DFT results

ωB97X-D3(BJ) run on TS for gas-phase activation of CH3CH2I by Pt(CH3)2(CO)2 via oxidative addition to form Pt(C2H5)(CH3)2I(CO)2, along the singlet reaction coordinate finished: C···I separation in the bond undergoing cleavage = 2.60 Å, Mayer bond order of the scissile carbon–iodine bond = 0.62, forming Pt–C bond length = 2.65 Å, MBO(Pt···C) for the bond being formed = 0.30, forming Pt–I bond length = 2.77 Å, MBO(Pt···I) for the bond being formed = 0.40